First-principles data

Sn₂Mn₃Ge(101̄1) surface (space group #191), top layer 2 Mn, then Sn | DFT-r2SCAN | work function 3.9 eV
L12 Ni₃Fe, Mg at infinite dilution | DFT-r2SCAN (remark: it replaces Fe) | heat of solution at saturation 0.19 eV | change of volume 3.0 Å³ per solute atom
cubic Mg₃N₂, small electron polaron | DFT-r2SCAN (remark: no self-trapped carrier was found) | trapping energy 0.00 eV
antimonselite (Sb₂Se₃), point defect Na_Sb, site 4c at 0.03 0.25 0.17 | DD-RSH-CAM (remark: further charges may be stable) | transition level above valence band (0/-2) 0.47 eV | transition level below conduction band (0/-2) 0.91 eV
SrZr₄P₆O₂₄ (space group #148), point defect Hᵢ, in the growth that favours it most | r2SCAN with HSE06 band edges | formation energy with Fermi level in mid gap 0.98 eV
MoTaB (space group #140), configurationally random alloy | DFT-r2SCAN (remark: The cell didn't keep the structure that is given, since the atoms of one kind of site moved 0.22 Å together, so its values are those of a distorted form) | volume 13 Å³ per atom
powellite (MoCaO₄), point defect Hᵢ | r2SCAN with HSE06 band edges | zero phonon line (hole capture at charge 0) 3.75 eV | relaxation energy (hole capture at charge 0) 0.91 eV | mean phonon energy (hole capture at charge 0) 79 meV | lower bound on the Huang Rhys factor (hole capture at charge 0) 11.5 | classical barrier to nonradiative capture (hole capture at charge 0) 2.23 eV | emission peak if radiative (hole capture at charge 0) 2.85 eV
AlInZnO₄ (space group #63), point defect Vac_Zn | r2SCAN with HSE06 band edges | transition level above valence band (-1/-2) 1.93 eV | transition level below conduction band (-1/-2) 1.40 eV
MgZn4S5 (space group P3m1), Zn vacancy, site 1b at 1/3 2/3 0.7, in the growth that favours it most | r2SCAN with HSE06 band edges | formation energy with Fermi level at valence band top (charge +2) 1.29 eV | formation energy with Fermi level at valence band top (charge -1) 3.21 eV | formation energy with Fermi level at valence band top (charge -2) 4.64 eV
SrAg2NiF6 (space group P21/c), (10-1) surface, ending in F over F, F and Ag, from the bulk band edges | r2SCAN+U | ionization energy 6.1 eV
Ga2Si2O7 (space group P21/c) | DFT-r2SCAN | energy above hull 32 meV/atom | cohesive energy 5.74 eV/atom | density 4.24 g/cm³
BaCu2O3 (space group Cmmm), (111) surface, ending in O over Cu | DFT-r2SCAN | filled surface states above valence top 0.13 eV | empty surface states below conduction bottom 0.19 eV | tensile surface stress averaged over directions 0.6 N/m